{"formula": "surface-bound SiBr2I on silicon-terminated tetragonal WSi2(112)", "xc": "r2SCAN+rVV10//rev-vdW-DF2", "remark": "the same calculation in rev-vdW-DF2 missed its lab check", "reaction energy of formation from gaseous HBr, SiH4, HI and H2 [eV]": -3.77}
{"formula": "CCHCHCHCC on the (111) surface of rhodium", "xc": "r2SCAN+rVV10//rev-vdW-DF2", "remark": "the same calculation in rev-vdW-DF2 missed its lab check; the slab's lower magnetic state isn't used", "formation energy referenced to gas-phase CH4 and H2 [eV]": 7.04}
{"formula": "CH3CH2CH2–ScSi(010) adsorption system (scandium/silicon surface termination, Miller indices in the c < a < b setting)", "xc": "optB88-vdW//rev-vdW-DF2", "remark": "the same calculation in rev-vdW-DF2 missed its lab check; the program warned about an electronic state", "formation energy referenced to gas-phase CH4 and H2 [eV]": 1.13}
{"formula": "SiH3 adsorbed on Mo(110) precovered with 10.7 Si per nm²", "case": "1.12 nm² cell", "xc": "rev-vdW-DF2", "remark": "this method missed its lab check on clean surfaces", "formation energy referenced to gas-phase SiH4 and H2 [eV]": -0.79, "change in adsorbate binding energy from the clean surface (positive = weakened, negative = strengthened) [eV]": 1.33}
{"formula": "one hydrogen atom at an oxygen vacancy site in amorphous InGaZnO4 with a low density of 4.75 g/cm³", "case": "mean over 5 sites with 2 In + 1 Ga around the site, Fermi level at the conduction band minimum, against ½O2 and ½H2", "xc": "DFT-HSE06", "remark": "a learned potential made the glass; not checked against measurements; some of its traps are shallow in r2SCAN, and may ionise in a larger cell", "defect formation energy, q = -1 [eV]": 3.80}
{"formula": "one added water molecule (whole or as two hydroxyls) in amorphous In-Zn oxide (In:Zn = 1:3)", "case": "at a site beside a void where it rests at charge 0 as two hydroxyls, with O bonded to Zn at 1.96 Å, Zn at 2.08 Å, Zn at 2.48 Å, and O bonded to Zn at 2.07 Å, In at 2.16 Å, Zn at 2.37 Å, Fermi level at the conduction band minimum, against water vapour", "xc": "DFT-r2SCAN", "remark": "a learned potential made the glass; not checked against measurements, and a related check on crystals missed; without dispersion; one site in one model", "defect formation energy, q = 0 [eV]": -1.02}
{"formula": "SiHF adsorbate on TaSi2(10-12), Si-terminated", "xc": "optB88-vdW//rev-vdW-DF2", "remark": "the same calculation in rev-vdW-DF2 missed its lab check; the surface itself rearranges", "formation energy relative to HF(g), SiH4(g) and H2(g) [eV]": -1.92}
{"formula": "interstitial molecular N2 in amorphous In-Ga-Zn-O with In:Ga:Zn of 1:1:2", "case": "at a site beside a void where it rests at charge 0 as an N2 molecule, with N bonded to no metal, and N bonded to Zn at 2.49 Å, Fermi level at the conduction band minimum, against N2 gas", "xc": "DFT-r2SCAN", "remark": "a learned potential made the glass; not checked against measurements; without dispersion; one site in one model", "defect formation energy, q = 0 [eV]": 1.68}
{"formula": "self-trapped holes (a peroxide at charge +2) in amorphous Ga-Zn oxide (Ga:Zn = 2:1)", "case": "on atoms within a few Å of an O site at the top of the valence band, originally bonded to Zn at 1.81 Å, Zn at 1.84 Å, Zn at 1.91 Å, Fermi level at the conduction band minimum, against the perfect film", "xc": "DFT-r2SCAN", "remark": "a learned potential made the glass; not checked against measurements, and a related check on crystals missed; one site in one model; the holes would rather be in the valence band", "defect formation energy, q = +2 [eV]": 3.98}
{"formula": "CHNH on the (10-11) surface of ruthenium", "xc": "optB88-vdW//rev-vdW-DF2", "remark": "the same calculation in rev-vdW-DF2 missed its lab check", "formation energy relative to CH4(g), NH3(g) and H2(g) [eV]": 0.15}
{"formula": "N adatom on Al/Co-terminated CoAl(110)", "xc": "RPBE//rev-vdW-DF2", "remark": "the same calculation in rev-vdW-DF2 missed its lab check", "formation energy referenced to gas-phase NH3 and H2 [eV]": 0.61}
{"formula": "vacant O site near the interface of SiO2 on the (001) surface of Si0.75Ge0.25 strained to Si", "case": "0.2 Å into the Si0.75Ge0.25 from interface 2, at a site bonded to 2 Si, Fermi level at the VBM of Si0.75Ge0.25, against O2 molecules", "xc": "DFT-HSE06", "remark": "one site in one model; not checked against measurements", "formation energy (q = +2) [eV]": 7.33, "formation energy (q = 0) [eV]": 5.28}
{"formula": "interstitial molecular O2 in amorphous In-Ga-Zn-O with In:Ga:Zn of 3:1:2", "case": "at a site beside a void where it rests at charge 0 as a triplet O2 molecule, with O bonded to no metal, and O bonded to no metal, Fermi level at the conduction band minimum, against O2 gas", "xc": "DFT-HSE06", "remark": "a learned potential made the glass; not checked against measurements, and a related check on crystals missed; without dispersion; one site in one model", "defect formation energy, q = 0 [eV]": 1.72}
{"formula": "surface-bound CH2C(CH)CH2 on silicon-terminated tetragonal MoSi2(112)", "xc": "optB88-vdW//rev-vdW-DF2", "remark": "the same calculation in rev-vdW-DF2 missed its lab check", "formation energy referenced to gas-phase CH4 and H2 [eV]": 3.35}
{"formula": "F at an interstitial site in amorphous In-Ga-Zn oxide (In:Ga:Zn = 2:1:2 at. ratio)", "case": "at a site where it rests at charge -1 as a fluoride ion, with F bonded to Ga at 2.09 Å, Zn at 2.10 Å, In at 2.35 Å, Fermi level at the conduction band minimum, against ½F2", "xc": "DFT-HSE06", "remark": "a learned potential made the glass; not checked against measurements; one site in one model", "defect formation energy, q = -1 [eV]": -2.69}
{"formula": "cyclo[C(CH2CH3)CH2CH2CH2CH2] adsorbed on Ru/Si-terminated CsCl-type RuSi(110)", "xc": "RPBE//rev-vdW-DF2", "remark": "the same calculation in rev-vdW-DF2 missed its lab check", "formation energy referenced to gas-phase CH4 and H2 [eV]": 7.24}
{"formula": "Ta(C2H4)Cl4 adsorbate on Al3Ta(110), Al-terminated", "xc": "RPBE//rev-vdW-DF2", "remark": "the same calculation in rev-vdW-DF2 missed its lab check", "energy of formation from Ta(s), CH4(g), HCl(g) and H2(g) [eV]": -1.45}
{"formula": "surface species SiN(C(CH3)(NCH3))(CH3) on Si-terminated CoSi2(111)", "xc": "optB88-vdW//rev-vdW-DF2", "remark": "the same calculation in rev-vdW-DF2 missed its lab check", "reaction energy of formation from gaseous CH4, NH3, SiH4 and H2 [eV]": 2.38}
{"formula": "BBB adsorbate on NbSi2(10-12), Si-terminated", "xc": "rev-vdW-DF2", "remark": "this method missed its lab check; the surface itself rearranges", "formation energy referenced to gas-phase BH3 and H2 [eV]": -2.68}
{"formula": "one added water molecule (whole or as two hydroxyls) in amorphous In-Ga oxide (In:Ga = 1:1)", "case": "at a site beside a void where it rests at charge 0 as two hydroxyls, with O bonded to In at 2.13 Å, In at 2.21 Å, and O bonded to In at 2.13 Å, In at 2.14 Å, Fermi level at the conduction band minimum, against water vapour", "xc": "DD-PBE0", "remark": "a learned potential made the glass; not checked against measurements, and a related check on crystals missed; without dispersion; one site in one model", "defect formation energy, q = 0 [eV]": -0.71}
{"formula": "AlH2 on the (111) surface of iridium", "xc": "RPBE//rev-vdW-DF2", "remark": "the same calculation in rev-vdW-DF2 missed its lab check; a bond is so stretched that an adsorbate may be little more than its pieces", "E_form (ref. Al(s), H2(g)) [eV]": -1.89}
{"formula": "O at an interstitial site in amorphous In-Ga-Zn oxide (In:Ga:Zn = 1:4:1 at. ratio)", "case": "at a site where it rests at charge 0 as a peroxide ion, with O bonded to Zn at 1.96 Å, Ga at 2.08 Å, and O bonded to Ga at 1.88 Å, Zn at 2.08 Å, Fermi level at the conduction band minimum, against ½O2", "xc": "DD-PBE0", "remark": "a learned potential made the glass; not checked against measurements, and a related check on crystals missed; a single hole may be bound too weakly; one site in one model", "defect formation energy, q = -1 [eV]": -0.29}
{"formula": "CF on the (0001) surface of cobalt", "xc": "RPBE//rev-vdW-DF2", "remark": "the same calculation in rev-vdW-DF2 missed its lab check", "formation energy relative to CH4(g), HF(g) and H2(g) [eV]": 2.13}
{"formula": "H interstitial at the interface of coherently strained Si0.75Ge0.25 on Si(001)", "case": "6.8 Å into the Si from interface 1, bonded to 2 Si at charge +1, bonded to 1 Si at charge -1, Fermi level at the VBM of Si0.75Ge0.25, against H2 molecules", "xc": "DFT-r2SCAN", "remark": "one site in one model; not checked against measurements", "formation energy (q = +1) [eV]": 1.32, "formation energy (q = 0) [eV]": 1.68, "formation energy (q = -1) [eV]": 1.93}
{"formula": "an interstitial O2 molecule in amorphous In-Ga-Zn oxide (In:Ga:Zn = 3:2:1)", "case": "at a site beside a void where it rests at charge 0 as a triplet O2 molecule, with O bonded to In at 2.63 Å, and O bonded to no metal, Fermi level at the conduction band minimum, against O2 gas", "xc": "DD-PBE0", "remark": "a learned potential made the glass; not checked against measurements, and a related check on crystals missed; without dispersion; one site in one model", "defect formation energy, q = 0 [eV]": 0.99, "defect formation energy, q = -1 [eV]": -0.40, "defect formation energy, q = -2 [eV]": -0.91}
{"formula": "amorphous gallium zinc oxide (1:5 Ga:Zn) with one O replaced by Cl", "case": "at an O site originally bonded to Zn at 1.82 Å, Zn at 2.05 Å, Zn at 2.12 Å, Zn at 2.18 Å, Fermi level at the conduction band minimum, against ½Cl2 and ½O2", "xc": "DFT-r2SCAN", "remark": "a learned potential made the glass; not checked against measurements; one site in one model", "defect formation energy, q = +1 [eV]": 0.90}
{"formula": "Al(C2H5)2Cp adsorbed on Al/Rh-terminated RhAl(110)", "xc": "r2SCAN+rVV10//rev-vdW-DF2", "remark": "the same calculation in rev-vdW-DF2 missed its lab check", "formation energy (against Al(C2H5)2Cp(g)) [eV]": -3.01, "formation energy, ΔE_form, using solid Al, CH4 gas and H2 gas as references [eV]": 6.65}
{"formula": "interstitial H near the interface of Si3N4 on the polar faces of Al0.25Ga0.75N", "case": "1.4 Å into the amorphous Si3N4 from interface 1, the metal face, (0001), of Al0.25Ga0.75N against Si3N4, bonded to 1 N at charge +1, bonded to 1 Si at charge -1, Fermi level at the VBM of Al0.25Ga0.75N, against H2 molecules", "xc": "DFT-HSE06", "remark": "one site in one model; not checked against measurements", "formation energy (q = +1) [eV]": -2.83}
{"formula": "Ni(iPr-amd) adsorbed on Ni/Si-terminated NiSi(111)", "case": "iPr-amd: N,N'-diisopropylacetamidinate", "xc": "RPBE//rev-vdW-DF2", "remark": "the same calculation in rev-vdW-DF2 missed its lab check", "energy of formation from Ni(s), CH4(g), NH3(g) and H2(g) [eV]": 7.22}
{"formula": "interstitial molecular N2 in amorphous In-Ga-Zn-O with In:Ga:Zn of 1:1:4", "case": "at a site beside a void where it rests at charge 0 as an N2 molecule, with N bonded to no metal, and N bonded to Zn at 2.30 Å, Fermi level at the conduction band minimum, against N2 gas", "xc": "DFT-r2SCAN", "remark": "a learned potential made the glass; not checked against measurements; without dispersion; one site in one model", "defect formation energy, q = 0 [eV]": 0.57}
{"formula": "O interstitial in amorphous In-Ga-O (In:Ga = 2:1)", "case": "at a site where it rests at charge 0 as a peroxide ion, with O bonded to Ga at 1.86 Å, In at 2.17 Å, and O bonded to In at 2.22 Å, In at 2.52 Å, Fermi level at the conduction band minimum, against ½O2", "xc": "HSE06 (relaxed in HSE06)", "remark": "a learned potential made the glass; not checked against measurements, and a related check on crystals missed; one site in one model", "defect formation energy, q = 0 [eV]": 0.91}
{"formula": "RuO adsorbate on RuAl(100), Al-terminated", "xc": "optB88-vdW//rev-vdW-DF2", "remark": "the same calculation in rev-vdW-DF2 missed its lab check", "formation energy, ΔE_form, using solid Ru, H2O gas and H2 gas as references [eV]": 0.58}